Calculated properties

Ca₄MgNi₃Si₈O₂₄ in C2 by r2SCAN+U -> largest spin moment within a sphere 1.73 μB
potassium silver bromide KAgBr₆ in P-1 by r2SCAN+rVV10 -> volume 33 Å³/atom